Computed values

compound	space group	system	method	remark	result
Ga1 In1 O4 Zn1	-	O primary knock-on atom (PKA), layered, Ga/Zn-ordered structure, axes b < a < c, bonded to 1 Ga and 3 In, 182-atom cell at 0 K, kicked along [-1 0.49 -0.37], 60° from pointing at a bonded neighbour, on a line that passes 0.8 Å from the Zn atom 3.7 Å ahead, one trajectory after a recoil of 20.6 eV	r2SCAN molecular dynamics	may be off, as a trajectory didn't conserve energy well	PKA kinetic energy at t = 28.47 fs 4.59 eV; PKA kinetic energy at t = 41.26 fs 1.15 eV; PKA kinetic energy at t = 63.08 fs 0.75 eV; PKA kinetic energy at t = 92.71 fs 0.09 eV; PKA kinetic energy at t = 139.7 fs 0.15 eV; PKA kinetic energy at t = 209.96 fs 0.00 eV
gas-phase dissociation ScCl3(NMe3)⁺ (in loosely held pieces) → ScCl2(NMe3) + Cl⁺	-	-	ωB97M-V//ωB97X-D3(BJ)	not checked against measurements	energy change on dissociation at 0 K 9.13 eV
Zn-O cleavage step in wet etching of In, Ga, Zn or Sn oxide (e.g. IGZO or ITO) with aqueous H3PO4 (cluster model Zn(OH)(H2O)2-OIn(OH)2(H2O))	-	3 further explicit waters, etchant at 1 mol/L, a path on which the metal first binds the new group	ωB97M-V/SMD//B3LYP-D4	this method missed its lab check; a lower path may exist; the metal has fewer neighbors than in many solids, so may react far more easily than its film; the metal may hold too few waters; ωB97M-V's barriers on metals are below measured ones; forms with a further bridge, which can be much lower, were left out	ΔG‡ component at 25 °C from the electronic energy in vacuum 59.4 kJ/mol; implicit-solvent correction to the activation free energy at 25 °C -14.6 kJ/mol; vibrational zero-point term in the activation Gibbs energy at T = 25 °C -10.4 kJ/mol; thermal correction to ΔH‡ at 25 °C (ZPE not included) 0.9 kJ/mol; entropy term (-TΔS) of the free energy barrier at 25 °C -2.6 kJ/mol
Hf1 O4 Zr1	Pc	La incorporated on the Zr sublattice adjacent to W incorporated on the Hf sublattice (La(Zr)–W(Hf)), polar orthorhombic phase, Hf and Zr in alternate (001) planes, charge -3, spin 1, about C1 symmetry, nucleus: Zr with 7 O at 2.06 to 2.22 Å, 3.46 Å from the atom with the most spin	HSE06	hardly checked against measurements for such a metal; the isotropic part is numerically unsure by about 3 MHz; the isotropic part lacks core polarization	zirconium-91 principal hyperfine coupling (smallest in magnitude) -6.93 MHz; intermediate-magnitude principal value of the ⁹¹Zr hyperfine tensor -7.80 MHz; ⁹¹Zr hyperfine interaction tensor eigenvalue of greatest magnitude -8.74 MHz
Al2O3 on InGa3Zn2O8 (both amorphous)	-	O vacancy (charge 0; 6.5 Å into the amorphous InGa3Zn2O8 from the interface; nearest its centre are Zn at 1.5 Å, Ga at 1.6 Å and O at 2.3 Å) in a stack	PBEsol on HSE06 geometries	atoms' shifts narrowly missed their lab check; one small model of the interface	defect-induced Zn 2p core-level binding-energy shift without final-state effects, for an individual atom 1.5 Å from the defect centre 0.53 eV; defect-induced Ga 2p core-level binding-energy shift without final-state effects, for an individual atom 1.6 Å from the defect centre 0.30 eV; defect-induced O 1s core-level binding-energy shift without final-state effects, for an individual atom 2.3 Å from the defect centre 0.27 eV; defect-induced In 3d core-level binding-energy shift without final-state effects, for an individual atom 2.3 Å from the defect centre 0.29 eV; defect-induced O 1s core-level binding-energy shift without final-state effects, for an individual atom 2.6 Å from the defect centre 0.83 eV; defect-induced O 1s core-level binding-energy shift without final-state effects, for an individual atom 2.8 Å from the defect centre 0.14 eV
gaseous Sc(NMe2)3	-	name: tris(dimethylamido)scandium	binary-encounter-Bethe (BEB) theory on Hartree-Fock orbitals with an ωB97M-V threshold	not checked against measurements	electron collisional ionisation rate coefficient in a Maxwellian plasma with kT_e = 2 eV 1.1e-15 m³/s; electron collisional ionisation rate coefficient in a Maxwellian plasma with kT_e = 3 eV 6.9e-15 m³/s; electron collisional ionisation rate coefficient in a Maxwellian plasma with kT_e = 5 eV 3.9e-14 m³/s; electron collisional ionisation rate coefficient in a Maxwellian plasma with kT_e = 10 eV 1.9e-13 m³/s
α-cristobalite SiO2(101) with 4.9 single silanols per nm²	-	reaction O-H* + O-AlMe(OiPr)* → (O)2Al(OiPr)* + CH4 (later ligand exchange; following O-H* + AlMe2(OiPr) → O-AlMe(OiPr)* + CH4; the grafted Al is bonded to one O and one OH of the surface), 1.63 nm² cell	RPBE//r2SCAN+rVV10	r2SCAN+rVV10 missed its lab check on barriers	activation energy 0.79 eV; reverse activation energy relative to the adsorbed products 1.55 eV
hydroxylated hexagonal La2O3(0001) with a surface OH concentration of 10.0 × 10¹⁴ cm⁻²	-	C atom (bonded to O and 2 C) of intact adsorbed acetylacetone (enol), coverage 0.83 per nm²	r2SCAN ΔSCF on r2SCAN+rVV10 geometries	not checked against measurements; one of several forms of this termination; the surface is metastable, as it has a lower form; at best metastable, as a reacted form is lower; a bond of the surface opens; a little less sure, as it converged slowly	shift in carbon 1s binding energy from that of carbon bonded to O and 2 C in gaseous acetylacetone at heavy-atom distances of 1.31, 1.38 and 1.49 Å -2.90 eV; final-state (screening) part of the C 1s shift (relative to C bonded to O and 2 C in gaseous Hacac, 1.31, 1.38 and 1.49 Å from its heavy neighbours) -1.25 eV
lone F ad-atom on Mo(100)	-	-	RPBE	the same calculation in r2SCAN+rVV10 missed its lab check on barriers; the search for paths was incomplete	hopping diffusion barrier E_hop along the lowest-barrier direction 0.053 eV
ferroelectric Pca2_1 Hf0.5Zr0.5O2(001) film sandwiched between Mo(110) electrodes under short-circuit conditions	-	8 cation planes thick, ordered alloy, at +1% biaxial strain, bcc Mo strained to fit the film, abrupt single-domain model, polarization counted from cubic fluorite	LDA on r2SCAN+rVV10 geometries	the same calculation in r2SCAN+rVV10 missed its lab check; includes any change in the interface's bonding	change in electron barrier height on polarisation reversal (pointing away from the electrode minus towards it) 0.17 eV
bare WC(0001), ending in W	-	ordered monolayer of the phosphonic acid C6H7O3P (R-PO(OH)2 → RPO3H* + ½ H2, R = phenyl)	rev-vdW-DF2	this kind of calculation missed its lab check	SAM packing density with the lowest energy per adsorbate (3.42 vs 3.9 vs 4.55) 4.55 molecules/nm²
titanium-doped α-Ga2O3 (R-3c), 6.25% Ga-site substitution, 2.6×10²¹ cm⁻³	-	periodic array of neutral dopants, at the undoped r2SCAN lattice, site symmetry 1, no spin-orbit coupling	TASK on r2SCAN geometries	not checked against measurements; another form is close in energy, and other methods may prefer it	calculated majority-spin in-gap impurity band centroid above the valence band edge 4.26 eV; calculated onset of the in-gap majority-spin impurity band (VBM set to zero) 4.25 eV; calculated upper limit of the majority-spin band of impurity gap states above the valence-band maximum (VBM) 4.27 eV; degree of filling of the spin-majority impurity band in the forbidden gap 100 %; in-gap IB weight on Ti (majority spin, ↑) 88 %; proportion of the impurity-induced majority-spin gap states on the titanium atom's nearest neighbours 6 %